DFT results

Calculations on initially bare 4H-SiC(11-20), after adsorbing 14.9 HCl per nm² (1.07 nm² cell) with r2SCAN+rVV10 (remark: a rebuilt layer, which a real surface needn't reach; from a provisional projection) yield an ICOHP before modification, averaged over the intact back bonds between C and lifted surface Si bound to 2 added Cl of -8.88 eV and a mean post-modification ICOHP of the unbroken back bonds to carbon for a lifted surface silicon atom bonded to 2 of the added chlorine atoms of -6.86 eV.